Simulation summary

## monoclinic KFe3O6 (C2/m)
r2SCAN+rVV10 results
total magnetic moment per atom: 0.00 Bohr magnetons per atom

## KLiV2O6 (C2/c)
r²SCAN results
total magnetic moment per atom: 0.00 Bohr magnetons per atom